DFT results

1. lone W ad-atom on Mo(211): r2SCAN+rVV10 (remark: this method missed its lab check on barriers; the adatom is metastable, as it's lower once it enters or rearranges the surface; the program warned about an electronic state; the slab's magnetism may be an artefact) activation energy for adatom exchange with a surface atom 1.263 eV